Simulation summary

Task: estimate the r²SCAN+D3(BJ) result for Ga8Te5Se3 in Pm (Pm order with 47% unlike pairs).
Answer: E − E(Pm order, 36% unlike pairs) -6.430 meV per atom